DFT results

Compound  Space group  Case  Method  Remark  Result
CrMnO4  Cmmm  -  DFT-PBEsol  -  DOS within ~0.4 eV of E_F 0.391 states/eV per atom; degree of spin polarisation around E_F -64.13 %; maximum spin magnetic moment on a single atom 2.120 μB
Ti3W3Al2C4  P-3m1  Zr_Ti center (6-fold site), 16.7% Zr substitution  DFT-r2SCAN  -  DOS within ~0.4 eV of E_F 0.391 states/eV per atom
FePtPdNi  Pmmm  Al_Pt center, 12.5% Al substitution  DFT-PBEsol  -  DOS within ~0.4 eV of E_F 0.965 states/eV per atom; degree of spin polarisation around E_F -56.57 %; total magnetic moment per cell 34.96 μB; maximum spin magnetic moment on a single atom 3.092 μB
Sn2Si3C4Ge  Cm  -  DFT (LDA)  -  DOS within ~0.4 eV of E_F 0.119 states/eV per atom
CuAl2-type Ta2Ni  -  -  DFT-PBE  -  DOS within ~0.4 eV of E_F 0.934 states/eV per atom
L12 La3In  Pm-3m  neutral Va_In center, 32-atom host supercell  DFT-r2SCAN  -  DOS within ~0.4 eV of E_F 1.293 states/eV per atom
ordered PdGe0.5Si0.5  Pm  -  DFT-PBE  -  DOS within ~0.4 eV of E_F 0.278 states/eV per atom
WSiC2  P63mc  -  DFT-r2SCAN  -  DOS within ~0.4 eV of E_F 0.356 states/eV per atom
CaN2  I4/mmm  B_N center, site fraction 1/16  DFT-PBE  -  DOS within ~0.4 eV of E_F 0.459 states/eV per atom
TiCoSi  P31m  -  DFT-r2SCAN  -  DOS within ~0.4 eV of E_F 0.632 states/eV per atom
MoW2N3  R32  neutral Va_Mo center, 24-atom host supercell  DFT-r2SCAN  -  DOS within ~0.4 eV of E_F 0.410 states/eV per atom
TiNbCuAl5  P4/mmm  Hf substituting for Nb, 1 in 4  DFT-PBEsol  -  DOS within ~0.4 eV of E_F 0.708 states/eV per atom
Hf3ZrN4  Pm-3m  -  DFT (LDA)  -  DOS within ~0.4 eV of E_F 0.297 states/eV per atom
BeGeAs2  R3m  -  DFT-PBE  -  DOS within ~0.4 eV of E_F 0.065 states/eV per atom
W4Mo3N7  P-6m2  Nb_Mo center (site 2 of 2), 16.7% Nb substitution  DFT-PBEsol  -  DOS within ~0.4 eV of E_F 0.502 states/eV per atom
ZnHgB4C2Si2  Pm  -  DFT-PBEsol  -  DOS within ~0.4 eV of E_F 0.124 states/eV per atom
Zr4Pd2O  Fd-3m  F_O center, site fraction 1/4  SCAN  -  DOS within ~0.4 eV of E_F 0.913 states/eV per atom
hexagonal BaCoO3  -  neutral Va_O center, 30-atom host supercell  DFT-PBEsol  -  DOS within ~0.4 eV of E_F 0.467 states/eV per atom; degree of spin polarisation around E_F -65.42 %; total magnetic moment per cell 6.001 μB; maximum spin magnetic moment on a single atom 0.918 μB
YPtCu4  F-43m  -  PBE+rVV10L  -  DOS within ~0.4 eV of E_F 0.481 states/eV per atom
Laves phase KBi2  -  Cs_K center, site fraction 1/8  DFT-PBEsol  doubtful: the k-mesh, or the interpolation on it, may be too coarse  DOS within ~0.4 eV of E_F 0.289 states/eV per atom
Ta2Nb2AsP3  C2  Hf substituting for Nb (site 1 of 2), 25% Hf  DFT-r2SCAN  doubtful  DOS within ~0.4 eV of E_F 0.282 states/eV per atom
BaNaP6  Cm  -  DFT-PBEsol  -  DOS within ~0.4 eV of E_F 0.207 states/eV per atom
ordered Ta0.5Nb0.5P  Pmm2  -  DFT-r2SCAN  -  DOS within ~0.4 eV of E_F 0.193 states/eV per atom
GeSi5C5Sn  P3m1  neutral Si vacancy (site 4 of 5), 36-atom cell  DFT-r2SCAN  -  DOS within ~0.4 eV of E_F 0.202 states/eV per atom
HfZrNbN3  I4mm  neutral Nb-on-Hf antisite, 30-atom cell  DFT-r2SCAN  -  DOS within ~0.4 eV of E_F 0.310 states/eV per atom
NaAlSi  P4/nmm  -  r2SCAN+D4  -  DOS within ~0.4 eV of E_F 0.109 states/eV per atom
W2MoReSe8  Pmm2  As substituting for Se (site 1 of 4), 1 in 16  vdW-DF  -  DOS within ~0.4 eV of E_F 0.316 states/eV per atom
Hf2CSn MAX phase  -  -  DFT-PBE  doubtful  DOS within ~0.4 eV of E_F 0.312 states/eV per atom
B2 CoAl  -  Zn_Al center, 12.5% Zn substitution  DFT-PBE  -  DOS within ~0.4 eV of E_F 0.429 states/eV per atom
cubic Laves phase NbCr2  -  neutral Va_Nb center, 24-atom host supercell  DFT-PBE  doubtful: the average over energy may be far from the value at the Fermi level itself, and can even change the other way  DOS within ~0.4 eV of E_F 0.975 states/eV per atom
NbWMo2S8  P-6m2  Sc_Mo center, site fraction 1/8  optB88-vdW  doubtful  DOS within ~0.4 eV of E_F 0.325 states/eV per atom
ordered Zr0.5Ti0.5Si  Pmn21  neutral Ti_Zr center, 32-atom host supercell  DFT-PBE  -  DOS within ~0.4 eV of E_F 0.398 states/eV per atom